Simulation summary

trigonal Sc₂HfIr₂ (space group P3̄m1, no. 164) | PET-MAD-S 1.6 (machine-learned potential) | G_Hill: 46.00 GPa | VRH-averaged elastic modulus E: 123.2 GPa | c11: 200.6 GPa | c12: 98.95 GPa | c13: 100.7 GPa | c33: 157.3 GPa
monoclinic Nb₁₀GaGe (space group C2/m, no. 12) | PET-MAD-S 1.6 (machine-learned potential) | G_Hill: 44.95 GPa | VRH-averaged elastic modulus E: 122.0 GPa | maximum zone-centre phonon frequency ω_max of the modelled cell: 238.4 1/cm | ΔE_mix vs. Cmmm Nb₅Ge and Cmmm Nb₅Ga: 1.862 meV per atom | Poisson's ratio (Voigt–Reuss–Hill average): 0.357 | polycrystalline longitudinal elastic wave velocity v_l: 4.889 km/s
triclinic Bi₂Sb₄O₈Te (space group P1̄, no. 2) | PBEsol | G_Hill: 18.09 GPa | VRH-averaged elastic modulus E: 41.66 GPa | Poisson's ratio (Voigt–Reuss–Hill average): 0.152 | polycrystalline longitudinal elastic wave velocity v_l: 2.611 km/s | S-wave velocity of the polycrystalline material: 1.673 km/s
tetragonal Ba₂MgF₆ (space group I4/mmm, no. 139) | PBEsol | G_Hill: 34.16 GPa | VRH-averaged elastic modulus E: 87.19 GPa | c11: 131.2 GPa | c12: 33.29 GPa | c13: 44.38 GPa
HfZrGe2O8 (space group I-4m2) | MACE-MPA-0 (machine-learned potential) | G_Hill: 76.74 GPa | VRH-averaged elastic modulus E: 203.4 GPa | maximum zone-centre phonon frequency ω_max of the modelled cell: 850.5 1/cm | ΔE_mix vs. I41/amd ZrGeO₄ and I41/amd HfGeO₄: 0.108 meV per atom | Poisson's ratio (Voigt–Reuss–Hill average): 0.325 | polycrystalline longitudinal elastic wave velocity v_l: 6.889 km/s
NaAgN2O6 (space group R-3) | PBEsol+D3(BJ) | G_Hill: 12.50 GPa | VRH-averaged elastic modulus E: 34.08 GPa | maximum zone-centre phonon frequency ω_max of the modelled cell: 1349 1/cm | ΔE_mix vs. R3̄c NaNO₃ and R3̄c AgNO₃: -1.753 meV per atom | Poisson's ratio (Voigt–Reuss–Hill average): 0.363 | polycrystalline longitudinal elastic wave velocity v_l: 4.082 km/s
tetragonal Ag₂Cu₂TiS₄ (space group I4̄2m, no. 121) | PET-MAD-S 1.6 (machine-learned potential) | G_Hill: 20.63 GPa | VRH-averaged elastic modulus E: 55.74 GPa | c11: 100.6 GPa | c12: 39.52 GPa | c13: 48.17 GPa | c33: 88.38 GPa
tetragonal Zr₂FeZn (space group P4/mmm, no. 123) | PET-OMat-S (machine-learned potential) | G_Hill: 25.20 GPa | VRH-averaged elastic modulus E: 70.29 GPa | c11: 155.8 GPa | c12: 78.85 GPa | c13: 95.66 GPa | c33: 146.4 GPa
cubic TaNiCuZn (space group F4̄3m, no. 216) | PET-OMat-S (machine-learned potential) | G_Hill: 44.60 GPa | VRH-averaged elastic modulus E: 122.9 GPa | c11: 189.9 GPa | c12: 157.3 GPa | c44: 85.05 GPa | Poisson's ratio (Voigt–Reuss–Hill average): 0.378
monoclinic Cd₃Sn₃BiAs₂Sb₃ (space group Cm, no. 8) | PET-OMAD-S (machine-learned potential) | G_Hill: 13.29 GPa | VRH-averaged elastic modulus E: 35.89 GPa | maximum zone-centre phonon frequency ω_max of the modelled cell: 224.4 1/cm | ΔE_mix vs. R3m CdSnAsSb and R3m CdSnBiSb: -5.585 meV per atom | Poisson's ratio (Voigt–Reuss–Hill average): 0.351 | polycrystalline longitudinal elastic wave velocity v_l: 3.086 km/s
tetragonal GaVO₄ (space group I4̄, no. 82) | r2SCAN | G_Hill: 9.09 GPa | VRH-averaged elastic modulus E: 20.58 GPa | c11: 31.84 GPa | c12: -15.81 GPa | c13: 6.29 GPa
YScPt2Sb2 (space group P-4m2) | PBEsol | G_Hill: 56.33 GPa | VRH-averaged elastic modulus E: 145.7 GPa | maximum zone-centre phonon frequency ω_max of the modelled cell: 242.5 1/cm | ΔE_mix vs. F4̄3m YPtSb and F4̄3m ScPtSb: 10.12 meV per atom | Poisson's ratio (Voigt–Reuss–Hill average): 0.293 | polycrystalline longitudinal elastic wave velocity v_l: 4.474 km/s